r²SCAN predicts that Rh4SnSi3 (space group Pm) has a density of electronic states at εF of 0.45 per eV per atom.
r²SCAN gives Ga3CuPt4La2 (space group P-4m2) a density of electronic states at εF of 0.45 per eV per atom.
r²SCAN gives Co3Y (space group Cmcm) a density of electronic states at εF of 0.65 per eV per atom.
r2SCAN+rVV10 gives OsAg2NaCl8 (space group P2/m) a density of electronic states at εF of 0.20 per eV per atom.
r2SCAN+rVV10 gives Ir2Sr3Sb3 (space group Cmcm) a density of electronic states at εF of 0.54 per eV per atom.
r²SCAN predicts that Ag3BaF12 (space group R-3c) has a density of electronic states at εF of 0.60 per eV per atom.
r²SCAN predicts that Sc2SeS (space group R3m) has a density of electronic states at εF of 0.14 per eV per atom.
r²SCAN gives InNi8Fe2 (space group C2/m) a density of electronic states at εF of 0.67 per eV per atom.
r²SCAN gives Hf4NbC5 (space group I4/m) a density of electronic states at εF of 0.19 per eV per atom.
r²SCAN predicts that Sn2InAu2 (space group P21/m) has a density of electronic states at εF of 0.41 per eV per atom.
r2SCAN+rVV10 predicts that Pd2Sr3Ba (space group C2/m) has a density of electronic states at εF of 0.43 per eV per atom.
r²SCAN gives YPtCuSi2 (space group P4/nmm) a density of electronic states at εF of 0.29 per eV per atom.